1. rutile TiO2, chromium-for-titanium substitution, charge 0, spin 1, about C2 symmetry, nucleus: Ti with 6 O at 1.92 to 2.05 Å, 3.52 Å from the atom with the most spin, mean of 4 alike: HSE06 (remark: hardly checked against measurements for such a metal) ⁴⁷Ti isotropic hyperfine coupling constant -0.62 MHz, dipolar hyperfine constant T for ⁴⁷Ti (A∥ = a_iso + 2T) -0.17 MHz